Computed values

According to r²SCANh, VSn7O16 (space group #5) has a density of 6.86 g/cc and an energy relative to competing phases of 33 meV per atom.
According to r2SCAN, Ag3BO3 (space group R-3c) has a density of 6.66 g/cc, an energy relative to competing phases of -4 meV per atom and a cohesion energy of 4.34 eV per atom.
According to r2SCAN, MoHfLi2O6 (space group #146) has a density of 6.02 g/cc, an energy relative to competing phases of 94 meV per atom and a cohesion energy of 5.89 eV per atom.
According to r²SCAN+rVV10, Zn2Na2S3 (space group #14) has a density of 3.09 g/cc, an energy relative to competing phases of 61 meV per atom and a cohesion energy of 3.19 eV per atom.
According to r2SCAN, ZnLi4Si (space group #191) has a density of 2.38 g/cc, an energy relative to competing phases of 35 meV per atom, a cohesion energy of 2.30 eV per atom and a Fermi-level density of states of 0.16 per eV per atom.
According to r2SCAN, NiMn2VP2 (space group #26) has a density of 6.37 g/cc, an energy relative to competing phases of 16 meV per atom, a cohesion energy of 4.44 eV per atom and a Fermi-level density of states of 0.14 per eV per atom.
At the HSE06 level, Ti3MgLa2Sr2O12 (space group #1) shows a density of 5.63 g/cc and an energy relative to competing phases of 18 meV per atom.
At the r2SCAN level, TaGa2 (space group P6222) shows a density of 10.77 g/cc, an energy relative to competing phases of 210 meV per atom, a cohesion energy of 4.59 eV per atom and a Fermi-level density of states of 0.49 per eV per atom.